Calculated properties

Compound  Case  Functional  Remark  Result
the aqueous cleavage of the Ge-O bond of GeH(SiH3)2-OH (a cluster model of SiGe) by HF2⁻  3 further explicit waters, etchant at 1 mol/L, associative path  PBE0-D3(BJ)/SMD//B3LYP-D4  this method missed its lab check; the change with temperature is unreliable  log10 of the Eyring rate per bond in s⁻¹ (80 °C, 1 mol/L of etchant) 4.3
cleavage of the Sc–O bond by aqueous OH⁻ in the ScCl2(H2O)-OSc(OH)2(H2O) cluster model of Sc2O3  3 further explicit waters, etchant at 1 mol/L, hydrolysis  r2SCAN-D4/SMD//B3LYP-D4  this method missed its lab check; the change with temperature is unreliable; the metal has fewer neighbors than in many solids, so may react far more easily than its film; the metal may hold too few waters; ωB97M-V's barriers on metals are below measured ones; forms with a further bridge, which can be much lower, were left out  log10 of the Eyring rate per bond in s⁻¹ (80 °C, 1 mol/L of etchant) 6.2
Ge-Si bond oxidation by H2O2 + F⁻ (aqueous, SiGe cluster model GeH(SiH3)2-SiH3)  3 further explicit waters, etchant at 1 mol/L, its parts already together, multistep oxidation  r2SCAN-D4/SMD//B3LYP-D4  this method missed its lab check; the change with temperature is unreliable; ωB97M-V's barriers for Ge and SiGe are far above those from measured etch rates  log10 of the Eyring rate per bond in s⁻¹ (80 °C, 1 mol/L of preassociated etchant) 2.5
the aqueous cleavage of the Si-O bond of Si(C2H5)(CH3)2-OSiH3 (a cluster model of a silylated oxide or low-k film) by acid hydrolysis with H3O⁺  3 further explicit waters, etchant at 1 mol/L, direct path with no adduct  LC-ωPBE-D3(BJ)/SMD//B3LYP-D4  this method missed its lab check; the change with temperature is unreliable; probably too high, as the hydronium must stay beside the bond  log10 of the Eyring rate per bond in s⁻¹ (80 °C, 1 mol/L of etchant) -3.6; log10 of the Eyring rate per bond in s⁻¹ (160 °C, 1 mol/L of etchant) -2.1
aqueous Si-O scission with H3PO4 as the etching species (Si(OH)2F-OSiH3 cluster for SiO2)  2 further explicit waters, etchant at 1 mol/L, associative path  LC-ωPBE-D3(BJ)/SMD//B3LYP-D4  this method missed its lab check; the change with temperature is unreliable  log10 of the Eyring rate per bond in s⁻¹ (80 °C, 1 mol/L of etchant) 3.7; log10 of the Eyring rate per bond in s⁻¹ (160 °C, 1 mol/L of etchant) 3.4
Si-C bond oxidation of the low-k SiCOH model cluster Si(OSiH3)2(OH)-CH3 by aqueous H2O2/F⁻  3 further explicit waters, etchant at 1 mol/L, its parts already together, multistep oxidation  r2SCAN-D4/SMD//B3LYP-D4  this method missed its lab check; the change with temperature is unreliable  log10 of the Eyring rate per bond in s⁻¹ (80 °C, 1 mol/L of preassociated etchant) -4.8
aqueous-phase Si–Cl bond breaking induced by the HF2⁻ ion in Si(SiH3)3–Cl (model cluster for halogen-etched silicon)  no further explicit waters, etchant at 1 mol/L, associative path  ωB97M-V/C-PCM//B3LYP-D4  this method missed its lab check; the change with temperature is unreliable; rough, as its top isn't a saddle; with so few waters the barrier may be far off  log10 of the Eyring rate per bond in s⁻¹ (80 °C, 1 mol/L of etchant) 8.2
Si-O bond breaking by the HF/H3O⁺ pair in the water-solvated Si(CH3)2(OH)-OSi(OH)3 cluster model of a low-dielectric-constant organosilicate  3 further explicit waters, etchant at 1 mol/L, its parts already together, direct path with no adduct  PBE0-D3(BJ)/SMD//B3LYP-D4  this method missed its lab check  log10 of the Eyring rate per bond in s⁻¹ (25 °C, 1 mol/L of preassociated etchant) -0.9
OH⁻-induced splitting of the Si–Si linkage in Si(SiH3)3-SiH3 (a molecular model of silicon) in water with N(CH3)4⁺ present  3 further explicit waters, etchant at 1 mol/L, its parts already together, associative path  ωB97M-V/C-PCM//B3LYP-D4  this method missed its lab check; the change with temperature is unreliable  log10 of the Eyring rate per bond in s⁻¹ (80 °C, 1 mol/L of preassociated etchant) 3.2
the aqueous cleavage of the Ge-O bond of GeH3-OH by F⁻  3 further explicit waters, etchant at 1 mol/L, associative path  ωB97M-V/SMD//B3LYP-D4  this method missed its lab check; the change with temperature is unreliable; rough, as its top isn't a saddle  log10 of the Eyring rate per bond in s⁻¹ (80 °C, 1 mol/L of etchant) -1.2
aqueous Ga-N scission with H3PO4 as the etching species (GaCl2(H2O)-NH2 cluster for GaN)  3 further explicit waters, etchant at 1 mol/L, a path on which the metal first binds the new group  PBE0-D3(BJ)/SMD//B3LYP-D4  this method missed its lab check; the change with temperature is unreliable; the metal has fewer neighbors than in many solids, so may react far more easily than its film; the metal may hold too few waters; ωB97M-V's barriers on metals are below measured ones  log10 of the Eyring rate per bond in s⁻¹ (80 °C, 1 mol/L of etchant) 5.9; log10 of the Eyring rate per bond in s⁻¹ (160 °C, 1 mol/L of etchant) 5.4
Si-O hydrolysis step in acidic wet etching of SiO2 (modeled by the SiF3-OSi(OH)3 cluster) with aqueous H3O⁺  1 further explicit water, etchant at 1 mol/L, associative path  LC-ωPBE-D3(BJ)/SMD//B3LYP-D4  this method missed its lab check; the change with temperature is unreliable; a lower path may exist; with so few waters the barrier may be far off  log10 of the Eyring rate per bond in s⁻¹ (80 °C, 1 mol/L of etchant) -3.9; log10 of the Eyring rate per bond in s⁻¹ (160 °C, 1 mol/L of etchant) -2.4
aqueous Si-O scission with H3PO4 as the etching species (Si(OSiH3)F2-OSiH3 cluster for SiO2)  6 further explicit waters, etchant at 1 mol/L, associative path  LC-ωPBE-D3(BJ)/SMD//B3LYP-D4  this method missed its lab check; the change with temperature is unreliable  log10 of the Eyring rate per bond in s⁻¹ (80 °C, 1 mol/L of etchant) 1.0; log10 of the Eyring rate per bond in s⁻¹ (160 °C, 1 mol/L of etchant) 1.0
aqueous In-Sb scission with HBr as the etching species (In(OH)2(H2O)-SbH2 cluster for InSb)  3 further explicit waters, etchant at 1 mol/L, its parts already together, a path on which the metal first binds the new group  r2SCAN-D4/SMD//B3LYP-D4  this method missed its lab check; the change with temperature is unreliable; the metal has fewer neighbors than in many solids, so may react far more easily than its film; the metal may hold too few waters; ωB97M-V's barriers on metals are below measured ones  log10 of the Eyring rate per bond in s⁻¹ (80 °C, 1 mol/L of preassociated etchant) -5.9
aqueous-phase oxidation of SiH(GeH3)2-GeH3 at its Si-Ge bond by a peracetic acid/HF mixture (SiGe cluster model)  3 further explicit waters, etchant at 1 mol/L, its parts already together, one-step oxidation  PBE0-D3(BJ)/SMD//B3LYP-D4  this method missed its lab check; the change with temperature is unreliable; ωB97M-V's barriers for Ge and SiGe are far above those from measured etch rates  log10 of the Eyring rate per bond in s⁻¹ (80 °C, 1 mol/L of preassociated etchant) -4.5
cleavage of the Ti–O bond by aqueous HF2⁻ in the Ti(OH)2F-OTi(OH)3 cluster model of TiO2  3 further explicit waters, etchant at 1 mol/L, a path on which the metal first binds the new group  r2SCAN-D4/SMD//B3LYP-D4  this method missed its lab check; the metal has fewer neighbors than in many solids, so may react far more easily than its film; the metal may hold too few waters; ωB97M-V's barriers on metals are below measured ones; forms with a further bridge, which can be much lower, were left out  log10 of the Eyring rate per bond in s⁻¹ (25 °C, 1 mol/L of etchant) 2.6
aqueous oxidation of the Si-H bond of Si(OH)-H on an edge of a ten-atom cage cut from silicon and capped with H, as on a (100) face (a cluster model of silicon) by peracetic acid with HF  3 further explicit waters, etchant at 1 mol/L, its parts already together, multistep oxidation  PBE0-D3(BJ)/SMD//B3LYP-D4  this method missed its lab check; the change with temperature is unreliable  log10 of the Eyring rate per bond in s⁻¹ (80 °C, 1 mol/L of preassociated etchant) -1.1
aqueous Ti–N bond scission via acid hydrolysis with H3O⁺ in a Ti(OH)3-NHTi(OH)3 cluster representing the oxidized surface of titanium nitride  3 further explicit waters, etchant at 1 mol/L, hydrolysis  ωB97M-V/C-PCM//B3LYP-D4  this method missed its lab check; the change with temperature is unreliable; rough, as its top isn't a saddle; the metal has fewer neighbors than in many solids, so may react far more easily than its film; the metal may hold too few waters; ωB97M-V's barriers on metals are below measured ones; forms with a further bridge, which can be much lower, were left out  log10 of the Eyring rate per bond in s⁻¹ (80 °C, 1 mol/L of etchant) 8.2; log10 of the Eyring rate per bond in s⁻¹ (160 °C, 1 mol/L of etchant) 9.1
acetic-acid-mediated cleavage of the Si-N bond of Si(OH)3-N(SiH3)2 in water (cluster model of silicon nitride)  3 further explicit waters, etchant at 1 mol/L, associative path  LC-ωPBE-D3(BJ)/SMD//B3LYP-D4  this method missed its lab check; the change with temperature is unreliable; ωB97M-V's Si-N barriers are far below those from measured etch rates  log10 of the Eyring rate per bond in s⁻¹ (80 °C, 1 mol/L of etchant) -0.6
Si-Si bond-breaking attack of NH2O⁻(aq) on the SiH(SiH3)F-SiH3 cluster model of silicon  3 further explicit waters, etchant at 1 mol/L, associative path  PBE0-D3(BJ)/SMD//B3LYP-D4  this method missed its lab check; the change with temperature is unreliable  log10 of the Eyring rate per bond in s⁻¹ (80 °C, 1 mol/L of etchant) 3.9
cleavage of the Si-O bond of SiH(SiH3)2-OH, a cluster model of silicon, by H₂O in aqueous solution  3 further explicit waters, in pure water, associative path  ωB97M-V/C-PCM//B3LYP-D4  this method missed its lab check; the change with temperature is unreliable  log10 of the Eyring rate per bond in s⁻¹ (80 °C, in pure water) -3.4; log10 of the Eyring rate per bond in s⁻¹ (160 °C, in pure water) -2.1
the aqueous cleavage of the Ge-O bond of Ge(OH)-OGeOH (a cluster model of GeO) by water  3 further explicit waters, in pure water, associative path  r2SCAN-D4/SMD//B3LYP-D4  this method missed its lab check; the change with temperature is unreliable  log10 of the Eyring rate per bond in s⁻¹ (80 °C, in pure water) 9.0; log10 of the Eyring rate per bond in s⁻¹ (160 °C, in pure water) 8.2
aqueous cleavage of the Si-Ge bond of SiH2-Ge on an edge of a ten-atom cage cut from silicon and capped with H, as on a (100) face, with Si elsewhere (a cluster model of SiGe) by water  3 further explicit waters, in pure water, direct path with no adduct  LC-ωPBE-D3(BJ)/SMD//B3LYP-D4  this method missed its lab check; the change with temperature is unreliable; ωB97M-V's barriers for Ge and SiGe are far above those from measured etch rates  log10 of the Eyring rate per bond in s⁻¹ (80 °C, in pure water) -5.0; log10 of the Eyring rate per bond in s⁻¹ (160 °C, in pure water) -3.2
aqueous cleavage of the Si-O bond of Si(CH3)2-O in the ring Si(CH3)2O(SiH2O)3 (a cluster model of a low-k organosilicate) by F⁻  3 further explicit waters, etchant at 1 mol/L, associative path  PBE0-D3(BJ)/SMD//B3LYP-D4  this method missed its lab check; the change with temperature is unreliable  log10 of the Eyring rate per bond in s⁻¹ (80 °C, 1 mol/L of etchant) -1.6
the aqueous cleavage of the Si-Ge bond of Si(OH)2-Ge on an edge of a ten-atom cage cut from silicon and capped with H, as on a (100) face, with Si elsewhere (a cluster model of SiGe) by HF2⁻  3 further explicit waters, etchant at 1 mol/L, associative path  r2SCAN-D4/SMD//B3LYP-D4  this method missed its lab check; the change with temperature is unreliable; ωB97M-V's barriers for Ge and SiGe are far above those from measured etch rates  log10 of the Eyring rate per bond in s⁻¹ (80 °C, 1 mol/L of etchant) 6.3
hydrolysis of the Si–O bond of SiH3-OH in aqueous solution  3 further explicit waters, in pure water, associative path  ωB97M-V/C-PCM//B3LYP-D4  this method missed its lab check; the change with temperature is unreliable  log10 of the Eyring rate per bond in s⁻¹ (80 °C, in pure water) -3.4; log10 of the Eyring rate per bond in s⁻¹ (160 °C, in pure water) -1.8
rupture of the Nb–N bond of NbO(OH)2-NHNbO(OH)2 (a molecular model of the oxidised surface of niobium nitride) by the OH⁻ anion in water  3 further explicit waters, etchant at 1 mol/L, hydrolysis  PBE0-D3(BJ)/SMD//B3LYP-D4  this method missed its lab check; the change with temperature is unreliable; the metal has fewer neighbors than in many solids, so may react far more easily than its film; the metal may hold too few waters; ωB97M-V's barriers on metals are below measured ones; forms with a further bridge, which can be much lower, were left out  log10 of the Eyring rate per bond in s⁻¹ (80 °C, 1 mol/L of etchant) 8.4
Si(OSiH3)(OH)2-CH3 + H2SO5 reaction in water (Si–C bond oxidation, low-k OSG cluster model)  3 further explicit waters, etchant at 1 mol/L, its parts already together, multistep oxidation  LC-ωPBE-D3(BJ)/SMD//B3LYP-D4  this method missed its lab check; the change with temperature is unreliable  log10 of the Eyring rate per bond in s⁻¹ (80 °C, 1 mol/L of preassociated etchant) -14.5; log10 of the Eyring rate per bond in s⁻¹ (130 °C, 1 mol/L of preassociated etchant) -12.3
aqueous oxidation of the Si-Si bond of Si(NH2)3-SiH3 (a cluster model of silicon-rich nitride) by HO2⁻  3 further explicit waters, etchant at 1 mol/L, multistep oxidation  ωB97M-V/C-PCM//B3LYP-D4  this method missed its lab check; the change with temperature is unreliable  log10 of the Eyring rate per bond in s⁻¹ (80 °C, 1 mol/L of etchant) 5.6
Sn–O bond cleavage in Sn(OH)3-OSn(OH)3 (SnO2 cluster model) by HO2⁻ in aqueous solution with the anion's O–O bond left intact  3 further explicit waters, etchant at 1 mol/L, a path on which the metal first binds the new group  r2SCAN-D4/SMD//B3LYP-D4  this method missed its lab check; rough, as its top isn't a saddle; the metal has fewer neighbors than in many solids, so may react far more easily than its film; the metal may hold too few waters; ωB97M-V's barriers on metals are below measured ones; forms with a further bridge, which can be much lower, were left out  log10 of the Eyring rate per bond in s⁻¹ (25 °C, 1 mol/L of etchant) 5.1
aqueous oxidation of the Si-Si bond of Si(OH)3-SiH2BH3⁻ (a cluster model of boron-doped silicon) by HO2⁻  3 further explicit waters, etchant at 1 mol/L, multistep oxidation  ωB97M-V/C-PCM//B3LYP-D4  this method missed its lab check; the change with temperature is unreliable; continuum solvation is poor at so high a charge  log10 of the Eyring rate per bond in s⁻¹ (80 °C, 1 mol/L of etchant) 3.5
aqueous Sn-O scission with HF as the etching species (Sn(OH)3-OSn(OH)3 cluster for SnO2)  1 further explicit water, etchant at 1 mol/L, a path on which the metal first binds the new group  ωB97M-V/C-PCM//B3LYP-D4  this method missed its lab check; the metal has fewer neighbors than in many solids, so may react far more easily than its film; the metal may hold too few waters; ωB97M-V's barriers on metals are below measured ones; forms with a further bridge, which can be much lower, were left out  log10 of the Eyring rate per bond in s⁻¹ (25 °C, 1 mol/L of etchant) 1.5